Simulation summary

| formula | space group | method | remark | result |
|---|---|---|---|---|
| Pb8Zr6TaMoO24 | R3, no. 146 | r²SCAN | with spin-orbit coupling | energy above competing phases 86 meV/atom |
| Ag14Hg7RuSi6O28 | C2, no. 5 | r²SCAN | with spin-orbit coupling | energy above competing phases 103 meV/atom |
| BN | R3m, no. 160 | r²SCAN | - | energy above competing phases 66 meV/atom |
| Cd2SbBr2 | P21/c | r2SCAN+D4 | - | energy above competing phases 41 meV/atom |
| HfZr3Si5Se | Cmcm, no. 63 | r²SCAN | - | energy above competing phases 11 meV/atom; states at Fermi level 0.28 per eV per atom |
| W4Mo3As14Te14 | P3, no. 143 | optB86b-vdW | with spin-orbit coupling | energy above competing phases 54 meV/atom |
| SnSiO3 | P2/c, no. 13 | r²SCAN | with spin-orbit coupling | energy above competing phases 41 meV/atom |
| LaSc(BO3)2 | P21, no. 4 | r²SCAN | - | energy above competing phases 37 meV/atom |
| Pd13Be11Ga2 | Cmmm, no. 65 | r²SCAN | - | energy above competing phases 28 meV/atom; states at Fermi level 0.36 per eV per atom |
| Cu12CdZn5Ge5PoSe24 | C2, no. 5 | HSE | - | energy above competing phases 18 meV/atom |
| Zr(CN2)2 | P42/mnm | r²SCAN | - | energy above competing phases 96 meV/atom |
| MgRu8Ga23 | C2/m, no. 12 | r²SCAN | - | energy above competing phases 20 meV/atom |
| NaY11Zr3TcO24 | P1, no. 1 | r²SCAN | - | energy above competing phases 103 meV/atom; cohesive energy 7.00 eV/atom |
| Mo2AlB2 | Pmmn, no. 59 | r²SCAN | - | energy above competing phases 11 meV/atom; states at Fermi level 0.28 per eV per atom |
| Sc6B8NF | P3m1, no. 156 | r²SCAN | - | energy above competing phases 23 meV/atom |
| YBiO | P4/nmm, no. 129 | r²SCAN | with spin-orbit coupling | energy above competing phases 134 meV/atom |
| PbCu6MnW8O32 | C2 | r2SCAN+U | - | energy above competing phases 34 meV/atom |
| Ru3Ir | R-3m, no. 166 | r²SCAN | with spin-orbit coupling | energy above competing phases 41 meV/atom |
| CsPaS3 | Pm-3m, no. 221 | r2SCAN+rVV10 | - | energy above competing phases -66 meV/atom |
| Li8Ca5MgSi4N12 | C2/m, no. 12 | r²SCAN | - | energy above competing phases 33 meV/atom; cohesive energy 4.48 eV/atom |
| Ir8Pd3Hg3CdGa3Al6 | Pmm2, no. 25 | r²SCAN | - | energy above competing phases 15 meV/atom |
| LiHgAl3Si3O12 | P-1, no. 2 | r²SCAN | - | energy above competing phases 47 meV/atom |
| Ca2CuO3 | Immm, no. 71 | r²SCAN | - | energy above competing phases -7 meV/atom |
| BaCa7Mn15BeP16 | Cm, no. 8 | r²SCAN | - | energy above competing phases 35 meV/atom |
| RbHfAsSe | P21/m, no. 11 | r²SCAN | - | energy above competing phases 48 meV/atom |
| RbLi2Bi3Te3S3 | C2/m, no. 12 | r2SCAN+rVV10 | with spin-orbit coupling | energy above competing phases 65 meV/atom |
| ZrTc4Ge2 | P42/mnm, no. 136 | r²SCAN | - | energy above competing phases 20 meV/atom; states at Fermi level 0.53 per eV per atom |
| Mg2ZnO3 | P-3m1, no. 164 | r2SCAN+rVV10 | - | energy above competing phases 26 meV/atom |
| Cs3Na2Ti8O18 | C2/m, no. 12 | r²SCAN | - | energy above competing phases 29 meV/atom; states at Fermi level 0.13 per eV per atom |
| Ag3As2O7 | Pnma, no. 62 | r²SCAN | - | energy above competing phases 33 meV/atom; states at Fermi level 0.32 per eV per atom |
| Zr5Cd4SnB8 | R3m, no. 160 | r²SCAN | - | energy above competing phases 40 meV/atom; states at Fermi level 0.19 per eV per atom |
| Al2CS | P-4m2, no. 115 | r²SCAN | - | energy above competing phases 48 meV/atom |